Computed values

AuPd2 in I4/mmm
functional: r²SCAN
E_f: -0.05 eV/atom

ordered Cs1.5Na0.5ThTe3 in C2/m
functional: r2SCAN+rVV10
E_f: -1.42 eV/atom

CaF6Hg in R-3
functional: r²SCAN
E_f: -2.16 eV/atom

AuIn2Sr2 in C2/m
functional: r²SCAN
E_f: -0.63 eV/atom

CuIrNi2O6 in P1
functional: r2SCAN+U
E_f: -0.95 eV/atom

CeNa3Se6V2 in C2/m
functional: r²SCAN
E_f: -1.41 eV/atom

Zr3Ni6Al2 in Im-3m
functional: r²SCAN
E_f: -0.57 eV/atom

ordered LaGa0.5Al3.5 in P4mm
functional: r²SCAN
E_f: -0.42 eV/atom

Mg5PRh6 in Immm
functional: r²SCAN
E_f: -0.61 eV/atom

Ge2Ru in C2/m
functional: r²SCAN
E_f: -0.23 eV/atom

IrNiRhV in Pmmm
functional: r²SCAN
E_f: -0.38 eV/atom

C18H13ClN2O2 in P-1
functional: r2SCAN+rVV10
E_f: -0.18 eV/atom

Ca2Pd4Sb3 in Cmce
functional: r²SCAN
E_f: -0.77 eV/atom

F6IrZn in P-31c
functional: r²SCAN
E_f: -2.01 eV/atom

B2Co5GaY2 in P4/mbm
functional: r²SCAN
E_f: -0.27 eV/atom

L21 MnPd2Sb
functional: r²SCAN
E_f: -0.45 eV/atom

ZrPd5Sn in P4/mmm
functional: r²SCAN
E_f: -0.68 eV/atom

La2PdSn4 in Amm2
functional: r²SCAN
E_f: -0.80 eV/atom

NiPd5Se8 in F-43m
functional: r²SCAN
E_f: -0.32 eV/atom

Fe5GaIr6 in Cmmm
functional: r²SCAN
E_f: -0.25 eV/atom

Au4Cu2Pd5 in C2/m
functional: r²SCAN
E_f: -0.09 eV/atom

AgF6GeK in P312
functional: r²SCAN
E_f: -2.50 eV/atom

AgCaIrY in P4mm
functional: r²SCAN
E_f: -0.49 eV/atom

BaCl6KV in P-31c
functional: r2SCAN+U+rVV10
E_f: -2.10 eV/atom

Ca2Cu3NiSn4 in P-4m2
functional: r²SCAN
E_f: -0.32 eV/atom

AuCa2 in C2/m
functional: r²SCAN
E_f: -0.61 eV/atom

HgPbP14 in Pnma
functional: r²SCAN
E_f: -0.06 eV/atom

Al4CdMnSe8 in P-4
functional: r2SCAN+rVV10
E_f: -0.97 eV/atom

CaCu3O4 in Cmmm
functional: r²SCAN
E_f: -1.33 eV/atom

Al10CaCu2 in Fmmm
functional: r²SCAN
E_f: -0.14 eV/atom

C22H34Co2N2O20 in P-1
functional: r2SCAN+rVV10
E_f: -0.68 eV/atom

Mg3Pd6Pt in P21/m
functional: r²SCAN
E_f: -0.51 eV/atom